First-principles data

Zn2CuTi5 (space group I4/mmm) / r²SCAN / Weiss temperature 129 K
RuLa6Cl11 (space group C2/m) / r2SCAN+rVV10 / formation energy per atom -2.4 eV per atom
OsNaKO4 (space group I-4) / r²SCAN / EFG tensor eigenvalue V_zz for Os 26.9 ×10²¹ V/m² / Os-site field-gradient asymmetry parameter 0.00 / magnitude of C_Q(Os) 559 MHz / highest Os NQR frequency 279 MHz
Zn8Au2Hf (space group Immm) / r²SCAN / magnitude of C_Q(Au) 173 MHz / highest Au NQR frequency 86.6 MHz
CsTa3O12Se2 (space group P-3m1), chlorine atom occupying an oxygen lattice site, Wyckoff position 6i (0.49, 0.51, 0.82) / r2SCAN with HSE06 band edges / no. of unpaired electrons for defect charge +1 0.00 / no. of unpaired electrons for defect charge 0 1 / no. of unpaired electrons for defect charge -1 0.00
CdSiSb2 (space group I-42d), phosphorus atom occupying a silicon lattice site / DD-RSH-CAM (remark: further charges may be stable) / (1−/1+) thermodynamic transition level above the valence band edge 0.69 eV / (1−/1+) thermodynamic transition level below the conduction band edge 0.26 eV
ZnIrLa (space group Pnma), 193Ir Mössbauer effect / r²SCAN / quadrupole splitting ΔE_Q of Ir -3.59 mm/s / EFG tensor eigenvalue V_zz for Ir -21.3 ×10²¹ V/m² / Ir-site field-gradient asymmetry parameter 0.78
Sn5CaTe6 (space group C2/m) / r2SCAN+rVV10 / 1D u_rms(Ca) at 0 K 0.056 Å / 1D u_rms(Sn) at 0 K 0.049 Å / 1D u_rms(Te) at 0 K 0.042 Å
Sn2AgAs3 (space group Cc) / r2SCAN+rVV10 / 1D u_rms(Ag) at 298 K 0.153 Å / 1D u_rms(Sn) at 298 K 0.112 Å / 1D u_rms(As) at 298 K 0.116 Å
K2NiF4-type SnBa2O4, positive charge carriers (holes) / HSE06+SOC / thermoelectric power (TEP) at 600 K with doping of 1e+18 per cubic centimetre 804 μV/K / thermoelectric power (TEP) at 600 K with doping of 1e+19 per cubic centimetre 606 μV/K / thermoelectric power (TEP) at 600 K with doping of 1e+20 per cubic centimetre 408 μV/K / thermoelectric power (TEP) at 600 K with doping of 1e+21 per cubic centimetre 216 μV/K
AuScY2C (space group P4/mmm), 197Au Mössbauer effect / r²SCAN / quadrupole splitting ΔE_Q of Au 3.00 mm/s / EFG tensor eigenvalue V_zz for Au 28.3 ×10²¹ V/m² / Au-site field-gradient asymmetry parameter 0.00
CaIr3Si2 (space group Imma) / r²SCAN / width of the energy range where the principal components of Re ε differ in sign 0.12 eV
AuLaSb2 (space group P4/nmm) / r²SCAN / longitudinal wave velocity v_l 3.39 km s⁻¹ / v_T 1.73 km s⁻¹ / T_D 192 K
Sc2Rh5AlB2 (space group P4/mbm) / r2SCAN+SOC (remark: The undoped crystal's own electrons and holes change the coefficient by 10 μV/K or more up to 10²¹ per cm³ at 300 K, up to 10²¹ at 600 K and up to 10²¹ at 900 K, and the second set's often at heavier doping and lower temperature too. Those values hang on the overlap, and on giving electrons and holes the same relaxation time. r2SCAN can close a real gap) / undoped thermopower S at room temperature with relaxation time inversely proportional to the DOS 0 μV/K / undoped thermopower S at 600 K with relaxation time inversely proportional to the DOS -14 μV/K / undoped thermopower S at 900 K with relaxation time inversely proportional to the DOS -18 μV/K
AuRu3Y4 (space group P4/mmm) / r²SCAN / EFG tensor eigenvalue V_zz for Au 3.51 ×10²¹ V/m² / Au-site field-gradient asymmetry parameter 0.00 / magnitude of C_Q(Au) 46.4 MHz / highest Au NQR frequency 23.2 MHz
UCs2S2Cl2 (space group I4/mmm) / r2SCAN+rVV10 / centre of gravity of the occupied S 3p states with respect to the top of the valence band -2.40 eV / per-atom electron population of the occupied Cl(3p) states 5.6 / centre of gravity of the occupied Cl 3p states with respect to the top of the valence band -3.78 eV
RhO (space group P42/mmc) / r²SCAN / mean atomic spin moment of rhodium including its induced spin density 0.20 μB
CuSi2P3 (space group Imm2) / r²SCAN / 1D u_rms(Cu) at 298 K 0.090 Å / 1D u_rms(Si) at 298 K 0.076 Å / 1D u_rms(P) at 298 K 0.076 Å
Ba6Au2Ga (space group Fmmm) / r2SCAN+rVV10 / average Bader volume of Ba 40.8 Å3 / average Bader volume of Au 43.1 Å3 / average Bader volume of Ga 44.0 Å3
TiSrO3 (space group Imma), chlorine atom occupying an oxygen lattice site, at (0.25, 0.51, 0.25), Wyckoff 8g, synthesis conditions most conducive to this defect / r2SCAN with HSE06 band edges (remark: further charges may be stable; By its imaginary polar vibration the perfect crystal would distort at 0 K, and these numbers are for the undistorted form) / formation energy (E_F = E_g/2) 0.81 eV
Au (001)/caesium chloride-type RuSi (110) interface / r2SCAN+rVV10 / equilibrium contact angle 0 degrees
Ti3Ir2Zn (space group P4/mmm) / r²SCAN / EFG tensor eigenvalue V_zz for Ir -12.9 ×10²¹ V/m² / Ir-site field-gradient asymmetry parameter 0.00 / magnitude of C_Q(Ir) 254 MHz / highest Ir NQR frequency 127 MHz
Pd2AuSn4 (space group R-3m) / r²SCAN / EFG tensor eigenvalue V_zz for Au -19.5 ×10²¹ V/m² / Au-site field-gradient asymmetry parameter 0.00
stannite Cu2CdGeSe4 (space group I-42m), Sb on Ge's site / HSE / (0/1+) thermodynamic transition level above the valence band edge 0.71 eV / donor ionization energy (0/1+) 0.14 eV